According to DFT-r2SCAN, Pd2IrSc4 [R-3m] has a shear modulus of 48.0 GPa, a Young's modulus of 125 GPa, a Poisson ratio of 0.30, a density of 7.14 g/cm³, a hydrostatic bulk modulus of 104 GPa and a universal anisotropy index of 0.46.

According to DFT-r2SCAN, ruthenium dioxide (RuO2) [C2/m] has a shear modulus of 66.7 GPa, a Young's modulus of 178 GPa, a Poisson ratio of 0.34, a density of 6.61 g/cm³, a hydrostatic bulk modulus of 163 GPa and a universal anisotropy index of 2.6. When RuO2 (phase not stated) is measured, the bulk modulus is 270 GPa (single crystal, isothermal, K' assumed 4, diamond anvil cell XRD). When RuO2 (rutile, P42/mnm) is measured, the density is 6.97 g/cm³.

According to DFT-r2SCAN, Sc11Ge10 [I4/mmm] has a shear modulus of 57.1 GPa, a Young's modulus of 142 GPa, a Poisson ratio of 0.24, a density of 5.02 g/cm³, a hydrostatic bulk modulus of 91.2 GPa and a universal anisotropy index of 0.09.

According to DFT-r2SCAN, KNa2P3O6N3H3·2H2O [P-1] has a shear modulus of 17.0 GPa, a Young's modulus of 43.6 GPa, a Poisson ratio of 0.28, a density of 2.33 g/cm³, a hydrostatic bulk modulus of 31.8 GPa and a universal anisotropy index of 0.72.